The (10-10) surface of TaNiGa (P-62m) (16.3 Å film) was studied in r²SCAN, where its mean nearest-neighbour distance equals 2.447 Å, its film thickness (nucleus to nucleus) equals 14.90 Å and its shortest nearest-neighbor distance equals 2.351 Å. A (10-10)-oriented surface of rhombohedral RuTi4 (R-3m) (thickness t = 6.4 Å) was studied in HSE03, where its density of states within about 0.2 eV of the Fermi energy equals 0.926 states/eV per atom. Within r2SCAN+D3(BJ), a (010)-oriented surface of monoclinic ordered BeHg0.5Zn0.5Se2 (Cm) (thickness t = 9.7 Å) is found to have a calculated minimum direct energy gap of 2.081 eV. A (010)-oriented surface of monoclinic Al2GaP2Sb (Cm) (thickness t = 10.0 Å) was studied in HSE12s+SOC, where its ionization potential (IP) equals 5.72 eV.